Computed values

According to DD-PBE0, interstitial N2 in amorphous Ga-Zn-O (Ga:Zn = 1:2) (at the edge of a void, where it stays intact as N2 at net charge 0, one N attached to Zn at 2.42 Å and the other with no metal neighbor, electron chemical potential at the CBM, N2 gas reservoir) (remark: a learned potential made the glass; not checked against measurements; without dispersion; one site in one model) has a formation energy (charge 0) of 0.96 eV. At the ωB97M-V//ωB97X-D3(BJ) level, gaseous Co(PMe3) (name: (trimethylphosphine)cobalt) (remark: not checked against measurements; a ground state's spin is unsure; spin-contaminated) shows an adiabatic ionization energy of 5.15 eV. According to HSE06, the Hf(Al)–Hf(Al) center in corundum (Al2O3) (ground-state structure at each charge state q) (remark: the supercell may bias an open shell's anisotropy; not checked against measurements) has a slope of the formation energy with tensile biaxial strain in the (001) plane (charge -1, Fermi level at the valence band top) of -670 meV/%, a slope of the formation energy with tensile strain under uniaxial stress along [100] (charge -1, Fermi level at the valence band top, minimum over orientations) of -271 meV/% and a slope of the formation energy with tensile strain under uniaxial stress along [100] (charge -1, Fermi level at the valence band top, maximum over orientations) of -215 meV/%. At the HSE06 level, a Ge(Hf) center in hafnon (HfSiO4) (spin-polarized, total moment 1 μB at charge state +1 and 0 μB at charge state 0) shows a transition level above valence band (+1/0) of 0.52 eV and a transition level below conduction band (+1/0) of 6.73 eV. At the r2SCAN ΔSCF on HSE06 geometries level, an O atom (bonded to 1 Al at 1.74 Å and 2 Hf at 2.07 to 2.12 Å; 2.3 Å from the defect's centre; 0.5 Å into the amorphous Al2O3 from the interface) at an O vacancy (charge 0; 1.9 Å into the amorphous Al2O3 from the interface) in a stack of amorphous HfO2 on amorphous Al2O3 (remark: atoms' shifts narrowly missed their lab check; one small model of the interface) shows a core-level O 1s binding-energy shift (relative to the mean line inside the amorphous Al2O3 without the defect) of -0.22 eV. According to harmonic transition-state theory on RPBE//rev-vdW-DF2, CH3CH2I* → CH3CHI* + H* on Ru(0001) precovered with 4.9 I/nm² (slab area 1.02 × 10⁻¹⁴ cm² per cell) (remark: any barrier to entering the layer is left out) has a log10 of the reaction probability per collision from the gas (300 °C, if the layer doesn't block it) of -20.8. At the rev-vdW-DF2 on r2SCAN+rVV10 geometries level, one P atom on free-standing monolayer 1H-WS2 with one S vacancy in the upper face (at the transition state for passing through) (remark: bonds of the sheet break open; new bonds form within the sheet; a lower path may be missing) shows a net spin moment of 1 μB. According to harmonic transition-state theory on rev-vdW-DF2, the reaction Rh(hfac)(CO)2* → Rh(CO)2* + hfac* on Rh(111) precovered with 7.6 H per nm² (1.57 nm² cell, hfac: hexafluoroacetylacetonate) (remark: this method missed its lab check on clean surfaces' barriers; the barrier may be too high, as the path starts above the reactants' lowest state; may be too fast, as any rise to the separated fragments isn't counted) has a log10 of the forward rate constant in s⁻¹ (200 °C) of 4.1, a log10 of the forward rate constant in s⁻¹ (300 °C) of 5.8, a log10 of the forward rate constant in s⁻¹ (400 °C) of 7.0 and a log10 of the reaction probability per collision from the gas (300 °C, if the layer doesn't block it) of 0.0. At the rev-vdW-DF2 level, the formation of cyclo[C(CH2CH2)CHCHCHCH]* and OH* from adsorbed ethylcyclopentadienyl and O* on Ir(100) (remark: not checked against measurements) shows a reaction energy (each species adsorbed separately) of -0.51 eV. At the PBEsol on rescaled r2SCAN geometries level, a pair of substitutional Si and Cl atoms on the Mo sublattice of Mo [Im-3m, #229] (108-site cell, d = 3.15 Å (sites 2.73 Å apart), no host neighbours in common) (remark: the same calculation in r2SCAN missed its lab check on indium's pairs in Cu and Ag; may not be converged with the k-mesh) shows a binding energy (positive if they attract) of 0.015 eV. According to r2SCAN, NbSi2 [P6222, #180] (C40-type structure, fully relaxed shear deformation in the (0001)[01-10] system) has a true shear stress (at 1.4% shear strain) of 2.04 GPa, a true shear stress (at 3.5% shear strain) of 5.07 GPa, a true shear stress (at 7% shear strain) of 9.97 GPa, a true shear stress (at 10.5% shear strain) of 14.6 GPa, a true shear stress (at 14% shear strain) of 18.6 GPa and a true shear stress (at 17.5% shear strain) of 21.6 GPa. At the r2SCAN on r2SCAN+rVV10 geometries level, a free-standing HfO2 slab (parent phase: tetragonal P42/nmc, orientation: (112), cation layers: 8) (1 adsorbed HCl per face per 36 Å² surface unit cell, indices based on a 3.6 × 3.6 × 5.2 Å unit cell) (remark: not checked against measurements; the bare film is only metastable; it may have no barrier to the lower form; only metastable) shows an energy change from the bare film (per HCl taken up, negative if favorable) of -2.866 eV. At the r2SCAN+rVV10 level, a freestanding (101)-oriented ZrO2 thin film 12 cation layers thick, cut from the ferroelectric orthorhombic Pca2_1 phase (polar axis [001], positive face: F⁻ added, negative face: O → F, 1 each per 37 Å²) (remark: not checked against measurements; rough, as the bare film leaves this phase) shows an energy change from the bare film (per pair of charges put on the faces, taking up HF and giving off H2O, negative if favorable) of -3.222 eV. At the r2SCAN-D4//ωB97X-D3(BJ) level, the gas-phase dissociation Cr(CO)5(CNMe) → Cr(CO)4(CNMe) + CO (CNMe: methyl isocyanide) (remark: not checked against measurements) shows a bond dissociation energy at 0 K of 1.90 eV. At the r2SCAN level, the H(i)–V(O) center in tetragonal SrTiO3 (charge +1, Cs but nearly C2v symmetry, local vibrational mode: the 2nd highest of 3, a bend or wag of H across its bonds to Ti and Ti) (remark: the perfect host has unstable modes in r2SCAN; the H fills the vacancy; may lie within the host's longitudinal optical band) shows a harmonic wavenumber of 871 cm-1 and a harmonic wavenumber (70-site cell, one k-point) of 858 cm-1. According to HSE06, nitrogen vacancy near the Si3N4/GaN(1-100) interface (1.6 Å from interface 2 on the GaN side, site with 4 Ga neighbors) (remark: one site in one model; a metastable level; not converged with the cell's size; this method missed its lab check) has a vertical level above valence band of GaN (charge +3 to +2) of 1.90 eV, a relaxation energy after the vertical transition (charge +3 to +2) of 1.04 eV and a mass-weighted displacement ΔQ between the charge states (+3/+2) of 4.3 amu^½ Å. At the r2SCAN level, Fe on Ga's site next to interstitial H in wurtzite GaN [P63mc] (net spin 5 μB at charge +1 and 4 μB at charge 0, in a metastable form at charge 0) (remark: such values missed their lab check) shows a relaxation energy (charge +1, from the geometry of charge 0) of 0.64 eV, a Huang Rhys factor (charge +1, from the geometry of charge 0) of 21, an effective phonon energy (charge +1, along the +1/0 configuration coordinate) of 25 meV, a relaxation energy (charge 0, from the geometry of charge +1) of 0.83 eV, a Huang Rhys factor (charge 0, from the geometry of charge +1) of 26 and an effective phonon energy (charge 0, along the +1/0 configuration coordinate) of 28 meV. At the LDA level, wurtzite Zn0.67Mg0.33O with Be on 4.17% of the cation sites (stress-free, one quasi-random Zn30Mg16Be2O48 cell, lowest unconstrained path found for polarization reversal in 48 formula units) (remark: not checked against measurements) shows a switching barrier of 56.1 meV per formula unit. According to PBE0-D3(BJ)/SMD//B3LYP-D4 with no outer waters, the aqueous conversion of [Mo(C2H4NO2)(OH)3(H2O)] (distorted octahedral, triplet, ligand bound by 1 amine N and 1 carboxyl O) to [MoO(C2H4NO2)(OH)(H2O)] (trigonal bipyramidal, singlet, ligand bound by 1 amine N and 1 carboxyl O) (balanced by liquid water; ligand, in any protonation state: glycinate) (remark: not checked against measurements) has a standard Gibbs energy change at 25 °C of 17.1 kJ/mol. At the r2SCAN level, a Zn atom (bonded to 4 O; 2.70 Å from the defect) at interstitial H (charge -1; as H on metal; nearest metals Zn at 1.6 Å, Zn at 1.6 Å, Zn at 2.6 Å, Zn at 2.7 Å and Zn at 2.9 Å) in amorphous indium zinc oxide with an atomic In:Zn ratio of 1:5 (remark: such values missed their lab check; a learned potential made the glass; the structure isn't a minimum in HSE06; usually not the lowest form at this charge; includes a lasting rearrangement of the glass) shows a quadrupole coupling C_Q of ⁶⁷Zn of 10.4 MHz and a field-gradient asymmetry η of 0.37. At the PBE0-D3(BJ)//ωB97X-D3(BJ) level, the gas-phase ligand transfer Hf(N(CH3)2)4 + SiH(CH3)3 -> HfH(N(CH3)2)3 + Si(CH3)3(N(CH3)2) (remark: not checked against measurements) shows an activation enthalpy at 298 K (from separated reactants, singlet path) of 40.9 kJ/mol. At the HISS level, V_Ga near the HfO2/GaN(0001) interface (GaN side of interface 1, the Ga-face (0001) of GaN facing HfO2, 3.5 Å in, 4 N neighbours) (remark: one site in one model; the defect moves or rebonds away from this site; includes a wider rearrangement of the stack; not converged with the cell's size; an unsure charge correction; the same calculation in HSE06 missed its lab check) shows a transition level above valence band of GaN (+4/+3) of 0.60 eV. According to r2SCAN on HSE06 geometries, the Zr(Si)–C(Si) center in alpha-quartz SiO2 [P3221, #154] (charge +1, spin 1/2, about C1 symmetry, nucleus: O with 1 Si at 1.68 Å, with the most spin) (remark: in a test radical the isotropic part was over 25% off the all-electron value) has an isotropic ¹⁷O hyperfine coupling a of -96.0 MHz and an axial ¹⁷O hyperfine coupling b (A∥ = a + 2b) of -130 MHz. According to HSE06, V_C near the Al2O3/4H-SiC(0001) interface (5.9 Å into 4H-SiC from interface 2 (C face, (000-1), 4H-SiC/Al2O3), site bonded to 4 Si) (remark: one site in one model; this method missed its lab check) has an isotropic Si-29 hyperfine coupling of the atom with the most spin (charge state -1) of -319.4 MHz. At the r2SCAN level, substitutional bismuth on an niobium site in a-Ni60Nb40 (averaged over the different sites) (remark: this method missed its lab check; a learned potential made the glass; only 1 site gave a value; sites were chosen for an easy hop of the host's atom) shows an activation energy of the vacancy hop relative to Nb's own (barrier difference less binding) of -0.53 eV. At the ωB97X-D3(BJ) level, the protolytic elimination of HCl from TiCl3F + HF to form TiCl2F2 in the gas phase shows a reaction entropy at 298 K and 1 bar of 5.8 J/(mol K) and a zero-point contribution to the reaction enthalpy of -4.1 kJ/mol. At the LAK on r2SCAN geometries level, an O atom (bonded to 2 In, 1 Ga and 1 Zn; 3.49 Å from the defect) at an O vacancy (charge 0; the missing O was bonded to 4 In; nearest metals In at 2.0 Å, In at 2.1 Å, In at 2.2 Å, In at 2.6 Å and Ga at 3.5 Å) in amorphous indium gallium zinc oxide with an atomic ratio of In:Ga:Zn = 3:1:2 (remark: such values missed their lab check; a learned potential made the glass; includes a lasting rearrangement of the glass) shows a quadrupole coupling C_Q of ¹⁷O of 2.21 MHz. According to HSE06, a Si dangling bond (backed by three Si, a centre of the Pb family) near the interface of SiO2 on pseudomorphic Si0.75Ge0.25(110) with the in-plane lattice constant of Si (0.9 Å into the Si0.75Ge0.25 from interface 1, total charge 0, reaction: Si-H + H2O → Si-OH + H2) (remark: one path at one site in one model; not checked against measurements) has an energy of the initial state relative to the neutral passivated site alone and H2O in the gas of 0.04 eV, an energy of the transition state relative to the neutral passivated site alone and H2O in the gas of 1.58 eV and an energy of the final state relative to the neutral passivated site alone and H2O in the gas of -0.27 eV. At the RPBE level, a Si dangling bond (backed by two Si and one O) near the interface of SiO2 on Si(001) (model 3) (0.7 Å into the Si from interface 2, total charge 0, reaction: Si-H + H′2 → Si-H′ + HH′) (remark: one path at one site in one model; the same calculation in HSE06 missed its lab check) shows a forward barrier of 1.33 eV. According to rev-vdW-DF2, subsurface N_i at the Si-terminated C49-TiSi2(021) surface (axes a < c < b, the most weakly bound atom of an adsorbed layer of 9.8 N atoms/nm² (8 per cell), with the others left on the surface, most stable site 2.37 to 4.73 Å deep) (remark: the real surface would probably be partly covered by its own adatoms; the layer reconstructs the surface, and other reconstructions may be lower) has a largest displacement of a host atom (in the cell, from all its N atoms together) of 1.21 Å and a strain energy of the host lattice (in the cell, from all its N atoms together) of 5.92 eV. According to r2SCAN, a Ga atom (bonded to 5 O; 3.76 Å from the defect) at an O vacancy (charge +2; the missing O was bonded to 3 Ga; nearest metals Ga at 2.2 Å, Ga at 2.3 Å, Ga at 2.3 Å, Ga at 3.4 Å and In at 3.4 Å) in amorphous indium gallium oxide with an atomic In:Ga ratio of 1:5 (remark: such values missed their lab check; a learned potential made the glass; the sign means little, as η is near 1) has a quadrupole coupling C_Q of ⁷¹Ga of -15.3 MHz and a field-gradient asymmetry η of 0.92. At the HISS level, an Al(As) center in AlAs (spin-polarized, total moment 2 μB at charge state 0 and 1 μB at charge state -1) (remark: this method missed its lab check) shows a transition level above valence band (0/-1) of 1.37 eV and a transition level below conduction band (0/-1) of 1.00 eV.